Calculated properties

PBEsol run on Zr2Si5C7 (space group No. 160) finished: formation energy = -0.06 eV per atom
DD-r²SCANH run on Kr (space group Fm-3m) finished: calculated smallest direct gap = 12.14 eV [experimental value: Kr (solid, Fm-3m): band gap = 11.61 eV]
PET-OMAD-S (machine-learned potential) run on NiAg8In5 intermetallic (space group No. 38), -1.5% biaxial strain parallel to (001) finished: volume = 17.7 Å³ per atom
BEEF-vdW run on barium nickel oxide (Ba3Ni2O5) (space group No. 65) finished: density of states within about 0.2 eV of the Fermi level = 0.518 states/eV per atom, spin polarisation near the Fermi level = -58.41 %, largest spin moment on one atom = 0.343 μB
r²SCAN+rVV10 run on Mg2Zr2PdAuIn2 (space group P-4m2) finished: reflectance at 589 nm = 44.74 %, refractive index at 589 nm = 2.806, extinction coefficient at 589 nm = 2.414, refractive index at 193 nm = 1.396, extinction coefficient at 193 nm = 2.584
HISS run on ZrTa2Ti3Sn3 intermetallic (space group No. 38), in the unit cell of Hf2ZrTi3Sn3 finished: calculated band gap = 0.00 eV
HSE06 run on barium aluminum germanide (Ba3Al2Ge2) (space group No. 71) finished: lowest optical phonon at the zone centre (negative if imaginary) = 52.47 cm⁻¹
PET-OMat-S (machine-learned potential) run on Al3Ga3N4P2 (space group No. 156), -4.5% uniaxial deformation along [11-20] finished: volume = 13.5 Å³ per atom
GFN1-xTB (tight binding) run on titanium oxide (Ti4O5) (space group No. 87), -1% biaxial strain parallel to (001) finished: density of states within about 0.2 eV of the Fermi level = 2.202 states/eV per atom, energy relative to the unstrained cell = 0.480 meV/atom, mean in-plane stress, positive in tension = -1.282 GPa
MVS run on C6H8O4 (space group No. 1), pressurized to 4 GPa finished: calculated smallest direct gap = 3.701 eV
r²SCAN run on calcium iridium oxide (CaIrO3) (space group No. 182), +1% biaxial strain parallel to (0001) finished: density of states within about 0.2 eV of the Fermi level = 0.546 states/eV per atom, energy relative to the unstrained cell = 1.709 meV/atom, mean in-plane stress, positive in tension = 1.777 GPa
PET-OMat-S (machine-learned potential) run on hafnium iron copper phosphide (Hf4FeCuP2) (space group No. 6) finished: volume = 16.5 Å³ per atom
r²SCAN run on radium vanadium fluoride (RaVF6) (space group No. 166) finished: density = 5.470 g/cm³, mean distance to the nearest neighbour = 1.975 Å, lattice constant a = 7.524 Å, lattice constant c = 7.262 Å, mean distance from the V site to its 6 nearest neighbours = 1.851 Å
PBEsol run on TiTa2Nb4 intermetallic (space group No. 12) finished: volume = 17.4 Å³ per atom
PBEsol run on Ru7Mn3 (space group P3m1), on the lattice of Fe7Mn3 finished: density of states within about 0.2 eV of the Fermi level = 0.728 states/eV per atom
HSE06 run on ZnCu2SiS2Se2 (space group No. 42), pressurized to 12 GPa finished: longest distance from Zn to its first shell of neighbours = 2.370 Å, change in volume = -11.59 %